Computed values

Task: estimate the r2SCAN+rVV10 result for SrHg (100) on a PdSb2 (100) substrate.
Answer: work of separation (WoS) 1.50 J/m2, shortest nearest-neighbour distance across the interface 2.81 Å and interfacial contact potential -0.712 eV